Computed values

According to r²SCAN, ScPtGa2(010) [Cmcm] (terminated by Pt over 2 Ga) has a work function of 4.61 eV.
According to r²SCAN, the (012) surface of Sr2La2MgRuO8 [P-1] (ending in 1.5 O (out of 4 O) over Sr2La2MgRuO4) has a work function of 3.42 eV.
According to r²SCAN, Mg3Pd4Ga(001) [I4/mmm] (terminated by a half layer of MgGa over 2 Pd) has a work function of 3.61 eV.
According to r²SCAN, Ti2PdC(10-10) [P6_3/mmc] (terminated by Pd (out of Ti2Pd) over 2 Ti (out of Ti2Pd) and 2 C) has a work function of 4.17 eV.
According to r²SCAN, the (001) surface of MnPdSb4 [P2/m] (ending in Sb over Pd) has a work function of 4.64 eV.
At the r²SCAN level, Mn5Fe3(221) [Cmmm] (terminated by Mn5Fe3 over Mn5Fe3) shows a work function of 4.65 eV.
According to r²SCAN, NiRh4Al3(101) [P4/mmm] (terminated by NiAl over 2 Rh) has a work function of 4.26 eV.
At the r²SCAN level, TaAgAu(100) [P4/nmm] (terminated by a half layer of TaAgAu over TaAgAu) shows a work function of 4.38 eV.